First-principles data

| Crystal | Symmetry | Case | Functional | Stored elastic energy under 1.4% shear deformation [meV/atom] | Stored elastic energy under 3.5% shear deformation [meV/atom] | Stored elastic energy under 7% shear deformation [meV/atom] | Stored elastic energy under 10.5% shear deformation [meV/atom] | Stored elastic energy under 14% shear deformation [meV/atom] | Stored elastic energy under 17.5% shear deformation [meV/atom] |
|---|---|---|---|---|---|---|---|---|---|
| trimolybdenum silicide (Mo$_{3}$Si) | Pm$\bar{3}$n | Cr$_{3}$Si-type phase, under pure shear stress on (001) along [010] | r²SCAN | 1.1 | 6.6 | 26.4 | 59.0 | 103.2 | 157.2 |